Calculated properties

Task: estimate the r²SCAN+rVV10 result for HfPu₂Rb₂Se₆ [C2/m, #12].
Answer: Rb 4p orbital occupancy per atom 6.0, band center ε_4p − E_VBM of occupied Rb states -11.63 eV, Pu 6d orbital occupancy per atom 2.0, Pu 5f orbital occupancy per atom 5.3, band center ε_5f − E_VBM of occupied Pu states -0.86 eV and Hf 5d orbital occupancy per atom 2.5

Q: What does r²SCAN give for the 119Sn Mössbauer parameters of SnTi₂S₄ [C2/m, #12]?
A: The Sn Mössbauer isomer shift with respect to CaSnO₃ or SnO₂ is 3.70 mm/s, the quadrupole splitting (QS) at the Sn site is 1.21 mm/s, the main component Vzz of the EFG tensor at Sn is -13.1 ×10²¹ V/m² and the asymmetry parameter η of the Sn EFG tensor is 0.84.

Q: What does r²SCAN give for Ta4Ru5Rh [C2/m]?
A: The N_5d(EF) of Ta in states/(eV·Ta atom) is 0.26, the N_4d(EF) of Ru in states/(eV·Ru atom) is 0.50 and the N_4d(EF) of Rh in states/(eV·Rh atom) is 0.39.

Q: What does r²SCAN+rVV10 give for ZrSc₃Ag₃Te₈ [R3̄m, #166]?
A: The theoretical Eg^dir is 0.50 eV and the theoretical energy gap including spin-orbit interaction is 0.00 eV.

Task: estimate the HSE result for MgLaCsI₆ [P312, #149].
Answer: theoretical Eg^dir 4.20 eV, theoretical energy gap including spin-orbit interaction 3.85 eV and theoretical minimum vertical band gap in the presence of SOC 3.85 eV

Task: estimate the r²SCAN + SOC result for SnRb₂BrCl₅ [I4mm, #107].
Answer: valence-band spin splitting 0.00 meV and conduction band spin-splitting energy 0.00 meV

Task: estimate the r²SCAN result for Sr2MgOsO6 [I4/m].
Answer: N_4d(EF) of Sr in states/(eV·Sr atom) 0.060, N_5d(EF) of Os in states/(eV·Os atom) 1.53 and N_2p(EF) of O in states/(eV·O atom) 0.28

Q: What does r²SCAN+rVV10 give for NbTiSe₄ [P2/m, #10]?
A: The Re εr at 633 nm wavelength is 0.90 and the imaginary part of the dielectric function at 633 nm is 7.4.